According to GGA-PBEsol, Y2Mn2AlSb (Amm2) has an a of 5.721 angstrom, a b-axis lattice constant of 3.928 angstrom, a unit-cell parameter c of 10.86 angstrom, a crystallographic density Dx of 5.939 g/cc and an average nearest-neighbor distance ⟨dNN⟩ of 2.735 angstrom.